{"formula": "a-InGaZnO (In:Ga:Zn = 1:1:2)", "case": "O vacancy holding one H (charge 0; as H on metal; the missing O was bonded to 1 In, 1 Ga and 2 Zn; nearest metals In at 1.6 Å, Zn at 2.3 Å, Zn at 2.4 Å, Ga at 2.4 Å and Ga at 3.5 Å)", "xc": "HSE06 on r2SCAN geometries", "remark": "not checked against measurements; a learned potential made the glass; this form is never the stable one in HSE06", "standard deviation of the full EPR spectrum due to In, Ga and H hyperfine splittings [mT]": 420.6, "rms EPR linewidth ΔB_rms (whole pattern, In, Ga and H hyperfine structure, top-contributing nucleus left out) [mT]": 6.1, "normalized participation ratio of the spin density (~160-atom cell)": 0.043}
{"formula": "(111) face of bare rhodium", "case": "ordered monolayer of the amine C10H6F17N (R-NH2 → RNH2*, R = 1H,1H,2H,2H-perfluorodecyl), 2.3 molecules per nm², 1 per cell", "xc": "BEEF-vdW on rev-vdW-DF2 geometries", "remark": "this kind of calculation missed its lab check; such changes were mostly too negative", "ΔWF upon coating [eV]": -1.12}
{"formula": "adatom of Ti on free-standing puckered monolayer SnSe", "xc": "dielectric-dependent range-separated hybrid r2SCAN", "remark": "a further charge may be stable", "largest stable q (signed) [e]": 2, "most negative thermodynamically stable charge [e]": -2}
{"formula": "Ge-doped GaSb (F-43m, 6.25% of Sb sites substituted, 1.1×10²¹ cm⁻³)", "case": "periodic array of neutral dopants, at the undoped r2SCAN+rVV10 lattice, no spin-orbit coupling", "xc": "DFT (r2SCAN)", "remark": "not checked against measurements", "EV(doped) − EV(undoped) with the host cores aligned [eV]": 0.099, "fraction of spectral weight preserved at the valence band edge [%]": 99, "fraction of the valence band edge state on germanium [%]": 4.1, "host-core-aligned shift of the conduction band minimum (CBM) with doping [eV]": 0.038, "conduction-band-edge spectral weight after doping [%]": 99, "fraction of the conduction band edge state on germanium [%]": 3.2}
{"formula": "a shorted capacitor of polar (Pca21) ZrO2 (001) between Mo(110) electrodes", "case": "8 cation planes thick, bcc Mo strained to fit the film, abrupt single-domain model, polarization counted from cubic fluorite, with 1/2 O removed for each outermost cation at its top interface, polarized toward the top interface, at the interface that the polarization points away from", "xc": "r2SCAN+rVV10", "remark": "not checked against measurements", "distance between the film's outermost cation plane and the first electrode plane [Å]": 2.78, "electrode rumpling (first atomic layer) [Å]": 0.28, "net Bader charge on the half of the electrode adjacent to the interface [e/nm²]": 3.01, "average net Bader charge of the outermost O in the film [e]": -1.25, "greatest out-of-plane protrusion of the film's O atoms past its interfacial cation layer [Å]": 1.49}
{"formula": "m-O2Zr", "case": "La substitutional on Zr (La_Zr), charge +2, spin 3/2, about C1 symmetry, nucleus: Zr with 7 O at 2.01 to 2.35 Å, 7.51 Å from the atom with the most spin", "xc": "DD-PBE0 on HSE06 geometries", "remark": "a lower, rearranged state exists; the isotropic part lacks core polarization", "⁹¹Zr dipolar hyperfine term T (A∥ = a_iso + 2T) [MHz]": -0.44}
{"formula": "WCl6 adsorbed on silicon (100)-(2×1) with one OH and one H on every dimer, the OH groups lined up on the same side of the row", "case": "coverage 0.85 per nm², intact", "xc": "rev-vdW-DF2//r2SCAN+rVV10", "remark": "not checked against measurements; its spin isn't that in which it was relaxed; the gap nearly closes, so it's sensitive to the cell and method; the surface is metastable, as it has a lower form; at best metastable, as a reacted form is lower in r2SCAN+rVV10", "electronic adsorption energy ΔE_ads, exothermic negative [eV]": -0.73}
{"formula": "O vacancy with 2 N in place of 2 O beside it near the interface of Al2O3 on Al0.25Ga0.75N(0001)", "case": "0.8 Å into the amorphous Al2O3 from interface 1, the Ga face, (0001), of Al0.25Ga0.75N against Al2O3", "xc": "TASK", "remark": "one site in one model; a metastable level in HSE06; the glass itself may hold the carrier; the same calculation in HSE06 missed its lab check", "trap energy ET − EV for the +3/+2 transition, with respect to the Al0.25Ga0.75N valence band [eV]": 0.07}
{"formula": "amorphous In-Ga-Zn oxide (In:Ga:Zn = 2:1:2)", "case": "O atom (neighbours Zn at 1.96 Å (which has 4 O), Zn at 1.97 Å (5 O), In at 2.14 Å (5 O), In at 2.15 Å (6 O)), defect-free, quenched sample 7, 1 eV broadening, energy scale calibrated to ZnO's measured peak", "xc": "LAK with a full core hole on r2SCAN geometries", "remark": "such values missed their lab check; a learned potential made the glass", "E_onset (O K-edge, σ = 0.25 Mb) [eV]": 532.04, "absorption-weighted mean photon energy ⟨E⟩ at the O K edge from 528 to 548 eV [eV]": 538.76, "E_peak (O K-edge XAS, peak 1 of 4) [eV]": 533.3, "energy of the 2nd of 4 maxima in the oxygen K-edge X-ray absorption spectrum [eV]": 535.2, "O K-edge XAS peak energy E_peak (3rd of 4) [eV]": 538.3, "energy position of peak 4 of 4 in the O K-edge X-ray absorption near-edge structure [eV]": 546.1}
{"formula": "gaseous TeH(SMe)", "case": "name: hydrido(methanethiolato)tellurium", "xc": "G0W0@ωB97X-D3(BJ)//ωB97X-D3(BJ)", "remark": "not checked against measurements", "electron binding energy of occupied level 8, numbered downward from the highest with degenerate levels taken together [eV]": 21.4, "electron binding energy of occupied level 9, numbered downward from the highest with degenerate levels taken together [eV]": 24.4}
{"formula": "reaction Co(iPr-dad)2(g) + AlH(CH3)2(g) → CoAl(s) + 14/3 CH3CCH(g) + 4 HCN(g) + 49/6 H2(g)", "case": "iPr-dad: 1,4-diisopropyl-1,4-diazabutadiene", "xc": "ωB97M(2) with measured sublimation enthalpies and rev-vdW-DF2's formation energy of the solid", "remark": "the same calculation in ωB97M-V missed its lab check", "ΔH(298 K) of reaction [eV]": 13.84}
{"formula": "Ga on Ir's site in amorphous Ir45Ta55", "case": "mean over sites", "xc": "PBEsol on r2SCAN geometries", "remark": "the same calculation in r2SCAN missed its lab check; a learned potential made the glass; only 2 sites gave a value; sites were chosen for an easy hop of the host's atom", "activation energy of the vacancy hop relative to that of Ir itself (difference in barriers minus vacancy binding) [eV]": -0.23}
{"formula": "amorphous indium-zinc oxide (1:3 In:Zn)", "case": "Zn atom (bonded to 4 O; 2.75 Å from the defect) (the lower in coupling of 2 such) at interstitial H (charge -1; as a hydroxyl; nearest metals Zn at 2.4 Å, Zn at 2.4 Å, Zn at 2.7 Å, Zn at 2.8 Å and Zn at 2.9 Å)", "xc": "DFT (r2SCAN)", "remark": "such values missed their lab check; a learned potential made the glass; it may ionize in a larger cell; metals trap two of the electrons, and in HSE06 such forms are almost never as stable as charge +1; includes a lasting rearrangement of the glass", "⁶⁷Zn quadrupolar coupling constant C_Q [MHz]": 15.6, "asymmetry parameter of the nuclear quadrupole interaction": 0.43}
{"formula": "gaseous SnF", "case": "name: tin monofluoride", "xc": "binary-encounter-Bethe (BEB) theory on G0W0 levels//ωB97X-D3(BJ)", "remark": "not checked against measurements", "total electron-impact ionization cross section at 8 eV [Å²]": 0.194, "total electron-impact ionization cross section at 10 eV [Å²]": 0.660, "total electron-impact ionization cross section at 12 eV [Å²]": 1.05, "total electron-impact ionization cross section at 15 eV [Å²]": 1.76, "total electron-impact ionization cross section at 20 eV [Å²]": 2.96, "total electron-impact ionization cross section at 30 eV [Å²]": 4.39}
{"formula": "gas-phase protolysis Ru(EtCp)(dmpd) + HCOOH → Ru(HCOO)(dmpd) + EtCpH", "case": "EtCpH: 1-ethylcyclopentadiene, dmpd: 2,4-dimethylpentadienyl", "xc": "PBE0-D3(BJ)//ωB97X-D3(BJ)", "remark": "the same calculation in ωB97M-V missed its lab check on transition metals' reaction enthalpies", "ΔHr(T = 298 K) [kJ mol⁻¹]": 155.6}
{"formula": "amorphous indium-gallium oxide (2:1 In:Ga)", "case": "O atom (bonded to 3 In and 1 Ga; 3.10 Å from the defect) at interstitial H (charge +1; as a hydroxyl; nearest metals In at 2.5 Å, In at 2.5 Å, In at 2.8 Å, In at 3.0 Å and In at 3.1 Å)", "xc": "HSE06 on r2SCAN geometries", "remark": "such values missed their lab check; a learned potential made the glass; the sign means little, as η is near 1", "electric quadrupole coupling constant C_Q of the O-17 nucleus [MHz]": 2.92}
{"formula": "a-InGaZnO (In:Ga:Zn = 2:1:1)", "case": "Zn atom (bonded to 4 O; 3.11 Å from the defect) at an O vacancy holding one H (charge -1; as H on metal; the missing O was bonded to 3 In and 1 Zn; nearest metals In at 1.8 Å, In at 2.1 Å, Zn at 2.2 Å, In at 2.3 Å and Ga at 3.2 Å)", "xc": "DFT (r2SCAN)", "remark": "such values missed their lab check; a learned potential made the glass; it may ionize in a larger cell; metals trap two of the electrons, and in HSE06 such forms are almost never as stable as charge +1", "⁶⁷Zn quadrupolar coupling constant C_Q [MHz]": -13.4, "asymmetry parameter of the nuclear quadrupole interaction": 0.77}
{"formula": "alpha-Al2O3", "case": "Pt substitutional on Al (Pt_Al), charge -1, spin 1, about C3 symmetry, nucleus: Al with 6 O at 1.84 to 2.01 Å, 2.81 Å from the atom with the most spin, mean of 3 alike", "xc": "DD-PBE0 on HSE06 geometries", "remark": "the isotropic part lacks core polarization", "isotropic component of the aluminum-27 hyperfine interaction [MHz]": -3.08, "²⁷Al dipolar hyperfine coupling b (A∥ = a_iso + 2b) [MHz]": 0.65}
{"formula": "gaseous CoOF", "case": "name: fluorooxocobalt", "xc": "G0W0@ωB97X-D3(BJ)//ωB97X-D3(BJ)", "remark": "not checked against measurements", "electron binding energy of occupied level 13, numbered downward from the highest with degenerate levels taken together [eV]": 30.1, "electron binding energy of occupied level 14, numbered downward from the highest with degenerate levels taken together [eV]": 35.2}
{"formula": "a-InGaZnO (In:Ga:Zn = 1:2:1)", "case": "Ga atom (bonded to 5 O; 2.44 Å from the defect) at an O vacancy (charge +2; the missing O was bonded to 1 In and 2 Ga; nearest metals In at 2.4 Å, Ga at 2.4 Å, Zn at 2.7 Å, Zn at 2.8 Å and Zn at 3.0 Å)", "xc": "LAK on r2SCAN geometries", "remark": "such values missed their lab check; a learned potential made the glass", "C_Q (e²qQ/h) of ⁷¹Ga [MHz]": -37.6}
{"formula": "HfZrO4", "sg": "Pc", "case": "Sc on Hf's site next to Sr on Hf's site, polar orthorhombic phase, Hf and Zr in alternate (001) planes, charge 0, spin 1/2, about C1 symmetry, nucleus: Sr with 8 O at 2.32 to 3.12 Å, part of the defect, 2.32 Å from the atom with the most spin", "xc": "hybrid DFT (HSE06)", "remark": "a lower, rearranged state exists", "electric quadrupole coupling constant of strontium-87 [MHz]": 52.9, "nuclear quadrupole coupling asymmetry η": 0.72, "net spin within the atom's Voronoi cell [electrons]": 0.022, "local s-channel spin population (PAW-sphere projection) [electrons]": 0.007, "p-projected spin magnetization within the atom's PAW sphere [electrons]": 0.014, "integrated d spin density inside the atomic PAW sphere [electrons]": 0.013}
{"formula": "RuO4 adsorption on Si0.5Ge0.5(100), each dimer OH-terminated at Si and H-terminated at Ge, in an alternating (zigzag) arrangement along the row", "case": "coverage 0.82 per nm², reacted: split into RuO2 (on Ge and Si), O (on Si) and O (on Ge and Si), 2 Ru-O bonds opened", "xc": "ωB97M-V//r2SCAN+rVV10", "remark": "not checked against measurements; one random arrangement of the alloy; other products may be lower", "reactive adsorption energy relative to the gas-phase molecule (negative = exothermic) [eV]": -9.54}
{"formula": "pristine (111) face of Cu2O", "case": "ordered monolayer of the carboxylic acid C12H25NO2 (R-COOH → RCOO* + H*, R = 11-aminoundecyl, H* on a surface anion)", "xc": "rev-vdW-DF2", "remark": "not checked against measurements; a non-stoichiometric surface may be more stable; a small difference, which magnifies errors; at one density or more, not every molecule is bonded to the surface; at one density or more, protons moved, so the layer isn't quite the equation's product; at one density or more, includes a rearrangement of the surface", "incremental reaction energy per added molecule (3.23 → 4.84 nm⁻², negative if exothermic) [eV]": -1.9}
{"formula": "GaSb", "sg": "F-43m", "case": "Cd_Ga at the Ga core of the 90° Shockley partial dislocation, Burgers vector 1/6⟨112⟩, line along ⟨110⟩, glide plane (111), core structure: glide set, with the double-period reconstruction, one defect per 17.3 Å of line", "xc": "DFT (r2SCAN)", "remark": "not checked against measurements; includes the potential of a charged line, which depends on the cell", "Fermi level above the bulk VBM at which the defect at the core changes between charge states 0 and -1 [eV]": 0.13}